First-principles data

| compound | space group | case | functional | remark | relative energy vs. the P4mm polymorph [meV atom⁻¹] |
|---|---|---|---|---|---|
| cubic BaTiO3 | Pm-3m | started as Pmmm | DFT (r2SCAN) | doubtful: it includes the strain energy of another functional's geometry | 6.17 |
| cubic perovskite TiPbO3 | - | relaxed from Pmmm | WC | doubtful: it includes the strain energy of another functional's geometry | 12.23 |
| cubic SrTiO3 | Pm-3m | - | PET-OMAD-S (machine-learned potential) | - | 0.33 |
| CaPbNb2O6 | P4/mmm | - | DFT (LDA) | doubtful: it includes the strain energy of another functional's geometry | 6.48 |
| TiZrBa2O6 | P4mm, No. 99 | initial symmetry: Cm (No. 8) | rigid-ion Morse (force field) | - | 0.00 |
| PdPtGe2 | P4mm | started as Pmm2 | MACE-MPA-0 (machine-learned potential) | - | 0.00 |
| AgBiO2 | P21/m | - | DFT (LDA) | - | -201.5 |
| BiScO3 | R3c | - | MACE-MPA-0 (machine-learned potential) | - | -89.20 |